Computed values

GGA-PBE gives BaBiLi (P-62m) (+2% uniaxial strain along [0001], other dimensions held) a strain-induced change in total energy of 2.060 meV per atom and a stress along the uniaxial loading direction (positive for tension) of 1.050 GPa.